InSb<sub>3</sub>O<sub>14</sub>P<sub>2</sub> (C2/m, no. 12) | r2SCAN+rVV10 | volume: 18.9 Å³/atom
MoCu<sub>2</sub>O<sub>4</sub>(1 0 0) surface (C2/c, no. 15), on: cation | r2SCAN+U | adsorption energy of CO on a metal or metalloid ion: -1.35 eV | adsorption energy of H2O on a metal or metalloid ion: -0.65 eV | adsorption energy of CO on a metal or metalloid ion less that of H2O: -0.71 eV
AcOF (R-3m) | r2SCAN | magnetic moment: 0.00 μB/atom
Hf<sub>2</sub>RbN<sub>3</sub>(0001) surface (P-3m1, no. 164) | r2SCAN (remark: may be polar) | surface energy: 2.06 J/m2
Al<sub>12</sub>Ga<sub>4</sub>LiAs<sub>16</sub> (I-43m, no. 217) | r2SCAN | volume: 22.4 Å³/atom
Mg2SbBr4 (R-3m) | vdW-DF3-opt2 | formation energy: -1.29 eV/atom
Ag2MnSiSe4 (Pmn21) | r2SCAN+rVV10 | shear modulus: 13 GPa | Young's modulus: 35 GPa
Ga<sub>4</sub>Hf<sub>12</sub>Y<sub>6</sub>N<sub>9</sub> (C2/m, no. 12) | PBEsol | density: 10.32 g/cm³ | energy above competing phases: 15 meV/atom | states at Fermi level: 0.42 per eV per atom
Bi<sub>4</sub>Pb<sub>3</sub>Pt<sub>3</sub>(1 0 3) surface (P4/m, no. 83) | r2SCAN | surface energy: 0.45 J/m2
Ni<sub>2</sub>V<sub>2</sub>O<sub>7</sub> (nickel pyrovanadate) (P2<sub>1</sub>/c, no. 14), (0 1 0) slab | r2SCAN+U | ionization potential: 8.05 eV
Ir<sub>3</sub>Os(0001) surface (P6<sub>3</sub>/mmc, no. 194) | r2SCAN | work function: 5.54 eV
WSr<sub>24</sub>Si<sub>7</sub>O<sub>8</sub> (Pm, no. 6) | r2SCAN+rVV10 | volume: 25.7 Å³/atom
InAcO<sub>3</sub> (Pnma, no. 62) | r2SCAN | formation energy: -2.79 eV/atom
Al<sub>3</sub>Ho (R-3m, no. 166) | r2SCAN | formation energy: -0.46 eV/atom
VTa<sub>3</sub>C<sub>4</sub> (R-3m, no. 166), neutral vacant C site | r2SCAN | energy of a vacancy of the most electronegative element: 0.00 eV | change of the net moment by a vacancy: 0.34 μB
Hf<sub>8</sub>Si<sub>5</sub>P<sub>4</sub>S (Cmcm, no. 63) | r2SCAN | volume: 17.2 Å³/atom
Hf<sub>8</sub>YCaC<sub>3</sub>N<sub>7</sub>(1 1 3) surface (P2/m, no. 10) | RPBE | adsorption energy of N by RPBE: 0.02 eV
Ga<sub>2</sub>Pt<sub>2</sub>Ba<sub>5</sub>O<sub>5</sub> (P4/nmm, no. 129) | r2SCAN | density: 7.74 g/cm³ | energy above competing phases: 39 meV/atom | cohesive energy: 5.09 eV/atom | states at Fermi level: 0.16 per eV per atom
Sc<sub>2</sub>Ge (Pnma, no. 62) | r2SCAN | volume: 20.2 Å³/atom
Cs2CdTe2 (Ibam) | r2SCAN+rVV10 | formation energy: -1.09 eV/atom
Ti<sub>2</sub>PtZnLi<sub>2</sub>O<sub>8</sub>(0 1 0) surface (P2<sub>1</sub>2<sub>1</sub>2<sub>1</sub>, no. 19), on: cation | r2SCAN | adsorption energy of NH3 on a metal or metalloid ion: -1.88 eV
CoNi<sub>2</sub>Bi<sub>3</sub>O<sub>8</sub>(1 0 0) surface (Pmc2<sub>1</sub>, no. 26) | r2SCAN | ionization potential: 4.90 eV
NiTaB(1 1 2) surface (Pnma, no. 62), NSP calculation | r2SCAN | work function: 4.57 eV
Na₂Nd₂Cu(BO₃)₃ (Ima2) | r2SCAN | density: 4.67 g/cm³